rhombohedral Ba-Ni-Ir-Ga compound BaNiIrGa in R3m by r2SCAN meta-GGA → electric field gradient Vzz at Ir 10.6 ×10²¹ V/m², quadrupole asymmetry parameter for iridium 0.00, absolute value of the nuclear quadrupole coupling constant of iridium 210 MHz, highest zero-field quadrupole resonance frequency of the Ir nuclei 105 MHz
Ni2Rh3Pt in C2/m by r2SCAN with spin–orbit coupling → MAE per unit volume 2.30 MJ/m³, magnetic anisotropy energy (MAE) 0.23 meV per magnetic atom, anisotropy field Ba 9.2 T, magnetic hardness parameter κ 2.72, theoretical (BH)_max 78 kJ/m³
Co2MnO6 in C2/m by r2SCAN+U+rVV10 → electron effective mass along the b axis 2.7 m_e, effective electron mass along a* 3.1 m_e, c-axis electron effective mass 11 m_e
PbOsF6 in P-1, 189Os Mössbauer spectrum by r2SCAN meta-GGA → Os quadrupole interaction eQV_zz 24.84 mm/s, electric field gradient Vzz at Os 34.9 ×10²¹ V/m², quadrupole asymmetry parameter for osmium 0.36